Computed values

Compound & Space group & Case & Functional & Electron effective mass m* [m0] \\
\hline
ZrHfPb2O6 & P4mm & +2% (100) biaxial strain & mBJ & 0.39 \\
BaSnF6 & R-3 & +0.75% biaxial strain in the (0001) plane & mBJ & 0.96 \\